First-principles data

| Crystal | Symmetry | Case | Method | Result |
|---|---|---|---|---|
| NbPt3 | P4/mmm | lattice parameters set to MoPt3 values | optB88-vdW | average DOS within approximately ±0.2 eV of the Fermi level 0.805 states/eV per atom; mean magnitude of the group velocity on the Fermi surface 5.467 10⁵ m/s |
| Li3Te2 | P-3m1 | - | HSE | computed electronic band gap 0.00 eV |
| CuAg8 | I4/mmm | - | HSE | enthalpy of formation 0.03 eV atom⁻¹ |
| PbSnS2 | R-3m | - | r2SCAN+rVV10+SOC | average volume per atom 25.0 Å^3/atom |